Calculated properties

Fe4CoB2P (I4/mcm) by DFT-r2SCAN => incompressibility 193 GPa
Sc5S2 (C2/c) by linear response in r2SCAN => electron-phonon coupling parameter λ_el-ph 0.54
CaCuSb (P6_3/mmc) by rev-vdW-DF2 => net magnetization 0.00 μB per atom
NbBO4 (I4_1/amd) by DFT-HSE06 => computed bandgap 4.30 eV
HfTi4Bi4 (I4/m), (110)-oriented surface by DFT-r2SCAN => work function φ 4.02 eV
ZnIn2SnO6 (Ibca) by DFT-HSE06 => computed smallest direct band-gap energy E_g,dir 2.65 eV, computed E_gap with SO coupling 2.65 eV
RbAlTi3O8 (Cm) by MPB, on r2SCAN with the gap of HSE06 => minimum wavelength for anomalous GVD in a waveguide 665 nm
A15 Nb3Ga, (100)-oriented surface by DFT-r2SCAN => specific surface energy 2.16 J/m²
Ca3Al3NbSi2O14 (P321) by DFT-r2SCAN => G-modulus 50 GPa, E 132 GPa
TiWNi6 (P-6m2) by DFT-r2SCAN => net magnetization 0.00 μB per atom
TbAgSb2 (P4/nmm) by Meep, on r2SCAN => dense-line contrast of the mask 92.8 %, two-pitch best-focus delta of the mask 11.0 nm
Na5Ca2 (R-3m), (10-17) surface by DFT-PBEsol => specific surface energy 0.30 J/m²